| crystal | symmetry | functional | result |
|---|---|---|---|
| Cu2InAlSeS3 | P1 | GAM | hole effective mass (harmonic mean over directions) 0.693 m₀ |
| tetragonal ZrHfO₄ | I4₁/a | DFT (r2SCAN) | mass density 8.302 g/cm³; average nearest-neighbor distance 2.052 angstrom; lattice parameter along the a axis 5.066 angstrom; c lattice constant 10.40 angstrom; average nearest-neighbor distance around Hf (CN = 4) 2.046 angstrom |